DFT results

At the HSE06+D3(BJ) level, an O vacancy near the interface of amorphous Al2O3 on monolayer WSe2 (distance to interface 2 = 4.9 Å, in a-Al2O3, Al coordination number 3) (remark: one site in one model; shallow levels aren't counted; a lower structure may be missing) shows an energetically favored charge state with EF at the top of the valence band of monolayer WSe2 of 2 e and a most stable charge state for EF at the CBM of single-layer WSe2 of 0.00 e.